Within PBE0-D3(BJ)//ωB97X-D3(BJ), gaseous Zr(OtBu)4 (name: tetrakis(tert-butoxo)zirconium) (remark: not checked against measurements; the ion is at best metastable) is found to have an adiabatic electron affinity of -0.49 eV and an anion vertical detachment energy of 1.26 eV.
gaseous COS (name: carbonyl sulfide) was studied in ωB97M-V//ωB97X-D3(BJ) (remark: not checked against measurements; the ion is at best metastable), where its adiabatic electron affinity equals -0.03 eV and its anion vertical detachment energy equals 1.45 eV.
Within B2GP-PLYP-D3(BJ)//ωB97X-D3(BJ), gaseous NbO(NH2) (name: amidooxoniobium) (remark: not checked against measurements; a ground state's spin is unsure) is found to have an adiabatic electron affinity of 0.90 eV and an anion vertical detachment energy of 1.06 eV.
gaseous 4-NCC6H4NH2 (name: 4-aminobenzonitrile) was studied in PBE0-D3(BJ)//ωB97X-D3(BJ) (remark: this method's mean absolute error is over its lab check's limit; more diffuse functions might bind the anion more; the ion is at best metastable; a dipole-bound anion wouldn't show in this basis), where its adiabatic electron affinity equals -0.14 eV.